First-principles data

At the PET-OMAD-S (machine-learned potential) level, Sr2PtH4 (strontium platinum hydride) (I4/mmm, no. 139) (remark: without LO-TO splitting) shows a top optical phonon of 1982 cm⁻¹.